Formula, Space group, Method, Energy of formation [eV per atom]
monoclinic CoSiTe₄, "P2/m, No. 10", r2SCAN+rVV10, 0.1